Computed values

compound & case & functional & remark & change in the cell's outward dipole (after the step, with any gaseous product gone, from the surface before the step) [e Å] \\
\hline
hydrogen-terminated silicon (111) with one Si-H bond per top-layer atom & etch step (*Si)3Si• + SF4(g) → (*Si)3SiF + SF3(g) (the dangling bond taking F from SF4), lateral cell size: 1.15 nm² & r2SCAN+rVV10 & a structure isn't fully relaxed & -0.12 \\